crystal & space group & case & functional & remark & m$_e$* [m_e] \\
\hline
WCs$_4$SO$_6$ & P3, #143 & - & DFT-PBE & doubtful & 7.76 \\
Ga5Al3Se6S2 & P3m1 & +1% biaxial strain in the (0001) plane & PBE+D3(BJ) & - & 0.19 \\
La2PbTiO6 & I4/m & - & DFT-PBE & - & 1.16 \\
ordered In$_{0.5}$Sc$_{0.5}$N & P3m1, #156 & - & DFT (r2SCAN) & - & 0.22 \\
MgSn$_5$O$_6$ & P4mm, #99 & +1.5% biaxial strain parallel to (001) & DFT (LDA) & - & 0.31 \\
Al3As2Sb & I-4m2 & - & AM05 & doubtful & 0.13 \\
ordered Sc$_{0.6}$In$_{0.4}$N & Immm, #71 & - & mBJ & - & 0.44 \\
ordered Ge$_{1.5}$Si$_{1.5}$N$_4$ & C2, #5 & - & PBE+D3(BJ) & - & 0.37 \\
ordered Cs$_{0.25}$K$_{0.75}$Cl & R-3m, #166 & uniaxial [11-20] strain of -0.8% & PBE+D3(BJ) & - & 0.44 \\
KLaTi2O6 & Amm2 & - & PBEsol+U & - & 1.02 \\
InSc$_2$N$_3$ & P-3m1, #164 & -1% biaxial strain parallel to (10-10) & DFT-PBEsol & doubtful & 0.51 \\
TlGeI$_3$ & Cmcm, #63 & - & DFT (LDA) & - & 0.27 \\